We ran PBEsol on HSE06 geometries on Al on C's site next to N on C's site in C in Fd-3m (charge +1, spin 1/2, about Cs symmetry, nucleus: C with 3 C at 1.49 to 1.51 Å and 1 Al at 1.79 Å, with the most spin, mean of 2 alike) (remark: probably depends on the cell's size) and found that its ¹³C Fermi contact term a is 9.43 MHz, its dipolar part of the ¹³C hyperfine interaction, (A∥ − A_iso)/2 is 14.7 MHz and its integrated spin magnetization in the atom's Voronoi volume is 0.117 electrons. When Ga on the Si site in 3C-SiC in No. 216 (3C polytype, charge 0, spin 1/2, about C3v symmetry, nucleus: C with 4 Si at 1.89 to 1.90 Å, 2.97 Å from the atom with the most spin, mean of 3 alike) is calculated with DD-PBE0 on HSE06 geometries, the ¹³C Fermi contact term a is 6.02 MHz, the dipolar part of the ¹³C hyperfine interaction, (A∥ − A_iso)/2 is 5.74 MHz and the integrated spin magnetization in the atom's Voronoi volume is 0.051 electrons.